Calculated properties

Q: What does vdW-DF-C09 give for Ca2RhZn3 (R-3m)?
A: The cell volume per atom is 18.2 Å³ per atom.

Q: What does MACE-MPA-0 (machine-learned potential) give for Zr$_2$CO (R-3m) (under an applied pressure of 4 GPa)?
A: The cell volume per atom is 12.5 Å³ per atom.